First-principles data

Formula	System	Functional	Remark	298 K reaction enthalpy [eV]
reaction Ni(CH2CHCH2)Cp(g) + 4 SiH3Cl(g) → NiSi2(s) + CpH(g) + CH3CHCH2(g) + 2 SiCl2(g) + 5 H2(g)	-	CCSD(T) with measured sublimation enthalpies and rev-vdW-DF2's formation energy of the solid	-	0.84
net deposition reaction WCl6 (g) + 5 SiH2I2 (g) -> WSi2 (s) + 3 SiCl2 (g) + 10 HI (g)	-	ωB97M-V with measured sublimation enthalpies and rev-vdW-DF2's formation energy of the solid	this method missed its lab check	4.13
Mo(CH2CHCH2)4 (g) + 12 H2O2 (g) = Mo (s) + 12 CO2 (g) + 22 H2 (g)	-	ωB97M-V with measured sublimation enthalpies	this method missed its lab check	-34.79
reaction Ru(cymene)(chd)(g) + 32 H2O(g) → Ru(s) + 16 CO2(g) + 43 H2(g)	chd: 1,3-cyclohexadiene, cymene: p-cymene	ωB97M-V with measured sublimation enthalpies	this method missed its lab check	14.19
reaction Rh(EtCp)(chd)(g) + 39/2 O3(g) → Rh(s) + C6H6(g) + 7 CO2(g) + 39/2 O2(g) + 11/2 H2O(g)	chd: 1,3-cyclohexadiene	CCSD(T) with measured sublimation enthalpies	-	-72.51
the reaction IrCp(CO)2(g) + 10 HCOOH(g) → Ir(s) + 17 CO(g) + 15/2 H2(g) + 5 H2O(g)	-	ωB97M-V with measured sublimation enthalpies	this method missed its lab check	9.65
reaction 3 Al(CH3)3(g) + TiI4(g) → Al3Ti(s) + 5/2 C2H6(g) + 4 CH3I(g)	-	ωB97M(2) with measured sublimation enthalpies and rev-vdW-DF2's formation energy of the solid	the same calculation in ωB97M-V missed its lab check	1.84
the reaction RuCl2(CO)3(g) + 8 Al(CH3)3(g) → RuAl6(s) + 2 AlCl(g) + 3 CO(g) + 24 CH3(g)	-	CCSD(T) with measured sublimation enthalpies and rev-vdW-DF2's formation energy of the solid	-	40.15